Computed values

ordered Cs₀.₅Li₀.₅F (P4/mmm) by PBEsol (remark: doubtful: the cell and its end members may not have kept one structure) -> energy of mixing from LiF and CsF in the Fm-3m structure 488.6 meV/atom